According to DFT (r2SCAN), monoclinic La3BiO6 [Pm] has a computed band gap of 3.52 eV.
According to DFT (PBE), orthorhombic ordered NaI0.75Br0.25 [Cmcm] has an energy of formation of -1.34 eV per atom.
According to r2SCAN+U+rVV10, tetragonal Cs2NaMnCl6 [P4/mmm] has an energy of formation of -1.91 eV per atom.
At the r2SCAN+rVV10 level, rhombohedral K4H2S [R-3m] shows a net moment of 0.00 μB per atom.
According to DFT (r2SCAN), double hexagonal close-packed iron monohydride has a net moment of 1.29 μB per atom. In experiments on FeH (ε' (double hcp), P63/mmc), the saturation moment per atom is 1.1 μB (0 K, approximate, x about 1).
At the DFT (r2SCAN) level, orthorhombic Ba3Zr4O11 [Cmmm] shows a density of 5.99 g/cm³, an energy above competing phases of 42 meV/atom and a cohesive energy of 6.92 eV/atom.
At the r2SCAN+rVV10 level, CsCdAs [Cmcm] shows a volume of 32.9 Å³ per atom.
According to r2SCAN+rVV10, tetragonal BaZnAlF7 [I4mm] has a density of 5.06 g/cm³, an energy above competing phases of 235 meV/atom and a cohesive energy of 4.82 eV/atom.
At the DFT (r2SCAN) level, LaMn4Sn2 [P4/nmm] shows an energy of formation of -0.31 eV per atom.
At the DFT (r2SCAN) level, tetragonal Mn9Be5Si13 [I4mm] shows a volume of 10.4 Å³ per atom.
According to DFT (r2SCAN), Mg3Fe2H14 [Pm] has a density of 2.40 g/cm³ and a cohesive energy of 2.63 eV/atom.
According to DFT (r2SCAN), monoclinic Cs2NaVO4 [P21/m] has a density of 4.33 g/cm³ and a cohesive energy of 4.69 eV/atom.